According to BEEF-vdW, the neutral Sc vacancy in Sc2CaSiN4 [Cmcm] (calculated in a cell of 48 atoms) (remark: doubtful: the moment doesn't fit the electron count, so bands are partly filled on this k-mesh) has a total spin moment ms of the cell of 2.434 μB and a largest on-site spin moment of 0.419 μB.
According to SevenNet-l3i5 (machine-learned potential), a Hf-on-Mo substitution (site 2 of 3) in Mo7Nb9 [Pm-3m] (substituted fraction x = 1/14) has a substitution energy E_sub of 0.47 eV.